First-principles data

| Formula | Symmetry | Method | Result |
|---|---|---|---|
| Ni5Ir2GaSi2 | P4/mbm | r2SCAN meta-GGA | site-projected magnetic moment of Ir 0.08 μ_B |
| C7H14ClNO6 | P-1, no. 2 | r2SCAN+rVV10 | electron effective mass 26.00 m_0 |
| Pd4 Sc2 Sn3 | P-3m1, no. 164 | r2SCAN meta-GGA | ρλ along the worst axis 22.4 ×10⁻¹⁶ Ω m² |
| FrBa2Ni2F9 | R3m | HSE06 hybrid DFT | calculated smallest direct gap 6.36 eV; calculated Eg^SOC 6.03 eV |